harmonic transition-state theory on optB88-vdW//rev-vdW-DF2 gives the reaction IrF* → Ir* + F* on Ir(111) precovered with 7.8 O per nm² (1.03 nm² cell) (remark: the same calculation in rev-vdW-DF2 missed its lab check on clean surfaces' barriers; the barrier may be too high, as the path starts above the reactants' lowest state) a log10 of the rate constant of the forward reaction in s⁻¹ at 200 °C of 3.0, a log10 of the rate constant of the forward reaction in s⁻¹ at 300 °C of 4.7, a log10 of the rate constant of the forward reaction in s⁻¹ at 400 °C of 5.8 and a 300 °C reverse rate constant per site at unit coverages, log10(k/s⁻¹) of 6.2. harmonic transition-state theory on RPBE//rev-vdW-DF2 predicts that loss of one H atom from adsorbed CH₃CCH₂ to the surface, forming CH₂CCH₂* and H*, on Al-terminated RuAl(100) has a log10 of the rate constant of the forward reaction in s⁻¹ at 200 °C of -1.1, a log10 of the rate constant of the forward reaction in s⁻¹ at 300 °C of 1.2, a log10 of the rate constant of the forward reaction in s⁻¹ at 400 °C of 2.8 and a 300 °C reverse rate constant per site at unit coverages, log10(k/s⁻¹) of 3.1. harmonic transition-state theory on r2SCAN+rVV10//rev-vdW-DF2 predicts that *SiHN(CH₃)₂ → *N(CH₃)₂ + *SiH on the Si-terminated (101̄2) facet of TaSi₂ (remark: the same calculation in rev-vdW-DF2 missed its lab check on barriers) has a log10 of the rate constant of the forward reaction in s⁻¹ at 200 °C of 9.8, a log10 of the rate constant of the forward reaction in s⁻¹ at 300 °C of 10.4, a log10 of the rate constant of the forward reaction in s⁻¹ at 400 °C of 10.8 and a 300 °C reverse rate constant per site at unit coverages, log10(k/s⁻¹) of 7.2. harmonic transition-state theory on RPBE//rev-vdW-DF2 gives SiH* + * → H* + Si* on Rh(111), with * a surface site (remark: the saddle is mainly another motion than the bond's breaking) a log10 of the rate constant of the forward reaction in s⁻¹ at 200 °C of 6.8, a log10 of the rate constant of the forward reaction in s⁻¹ at 300 °C of 7.9, a log10 of the rate constant of the forward reaction in s⁻¹ at 400 °C of 8.7 and a 300 °C reverse rate constant per site at unit coverages, log10(k/s⁻¹) of 7.5.